DFT results

* reaction Ru(EtCp)* → Ru(cyclo[C(CHCH3)CHCHCHCH])* + H* on Ru(10-11): r2SCAN+rVV10//rev-vdW-DF2 (remark: the same calculation in rev-vdW-DF2 missed its lab check) activation barrier from the adsorbed reactant 0.62 eV
* H2(ads) → 2 H(ads) on Mo(110) covered with 2.3 C6H6 nm⁻², slab area 1.75 × 10⁻¹⁴ cm² per cell: RPBE//rev-vdW-DF2 activation barrier from the adsorbed reactant 0.05 eV, reverse activation barrier from the separately adsorbed products 0.92 eV, energy of the transition state relative to the gas-phase reactant -0.11 eV